DD-PBE0 predicts that one H atom captured in an O vacancy in a-InAlZnO_x (In:Al:Zn = 3:1:2) (sample size 12 (sites that can act as electron traps), Fermi level at E<sub>C</sub>) (remark: a learned potential made the glass; not checked against measurements) has a percentage of sites whose stable charge state is +1 of 100 %.
HSE06 (relaxed in HSE06) gives an O vacancy holding one H in amorphous Sn-Zn oxide (Sn:Zn = 1:2) (10 sampled sites that can trap electrons, Fermi level at the conduction band minimum) (remark: a learned potential made the glass; not checked against measurements) a percentage of sites whose stable charge state is +1 of 90 % and a percentage of sites whose stable charge state is -1 of 10 %.